Simulation summary

Compound & Symmetry & Method & Energy offset between the first and second valence bands [eV] \\
\hline
LiCa2LaSe4 & P2/m & r2SCAN+rVV10 & 0.01 \\